{"formula": "MoTiN2", "sg": "P-3m1", "case": "at 15 GPa", "xc": "DFT-PBEsol", "calculated E_g [eV]": 0.00}